Simulation summary

CAM-B3LYP predicts that Sb_Si in InSiS₃ [P3̄1m, trigonal] (1 of 6 replaced) has a calculated E_LUMO − E_HOMO of 2.846 eV, a total magnetic moment per cell of 1 μB and a maximum local spin moment of 0.177 μB.
hybrid DFT (HSE06) predicts that Cs₂TlTiCl₆ [Fm3̄m, cubic] has a calculated E_LUMO − E_HOMO of 2.643 eV and a maximum local spin moment of 0.892 μB.